First-principles data

PBEsol gives a substitutional S impurity at the O site (site 2 of 3) in BaO3RhSr in C2/m (site fraction 1/18) a substitution energy of 2.22 eV. r²SCAN gives a substitutional Zn impurity at the Ga site in BiGaO6Te in P312 (site fraction 1/6) a substitution energy of 2.81 eV.